{"formula": "ordered BaTe0.5SeS0.5", "sg": "P1", "xc": "mBEEF", "remark": "doubtful: the k-mesh, or the interpolation on it, may be too coarse", "energy of mixing from Ba2Se3S and Ba2Te3S in the P1 structure [meV/atom]": 1.351}